Task: estimate the r2SCAN + spin-orbit coupling result for electron transport in SrRh$_2$Ge$_2$ (I4/mmm) (remark: The undoped crystal's own electrons and holes change the coefficient by 10 μV/K or more up to 10²¹ per cm³ at 300 K, up to 10²¹ at 600 K and up to 10²¹ at 900 K, and the second set's often at heavier doping and lower temperature too. Those values hang on the overlap, and on giving electrons and holes the same relaxation time).
Answer: Seebeck coefficient at 900 K and a carrier concentration of 1e+18 cm⁻³ -2 μV K⁻¹, Seebeck coefficient at 900 K and a carrier concentration of 1e+19 cm⁻³ -2 μV K⁻¹, Seebeck coefficient at 900 K and a carrier concentration of 1e+20 cm⁻³ -2 μV K⁻¹ and Seebeck coefficient at 900 K and a carrier concentration of 1e+21 cm⁻³ -1 μV K⁻¹

Q: What does r2SCAN meta-GGA give for chalcopyrite GaAs$_{0.5}$P$_{0.5}$ (remark: signs depend on the cell's orientation)?
A: The d$_{14}$ is 2.8 pC/N and the d$_{36}$ is 2.9 pC/N.

Q: What does HSE06 + spin-orbit coupling give for positive charge carriers (holes) in ScNbNi$_2$Sn$_2$ (R3m)?
A: The highest power factor normalised by the relaxation time at 300 K is 12 ×10¹⁰ W/(m K² s), the highest power factor normalised by the relaxation time at 600 K is 31 ×10¹⁰ W/(m K² s) and the highest power factor normalised by the relaxation time at 900 K is 51 ×10¹⁰ W/(m K² s).

Q: What does r2SCAN meta-GGA give for ZnBeSe$_2$ (Pna2$_1$)?
A: The n (E ∥ a) is 2.419, the index of refraction for b-polarized light is 2.443 and the n (E ∥ c) is 2.460.